Calculated properties

GAM predicts that Ta substituting for Zr (site 2 of 3) in Zr2S3 [P-31c] (1 in 16) (remark: doubtful: it includes the strain energy of another functional's geometry) has a substitution energy of 2.1 eV.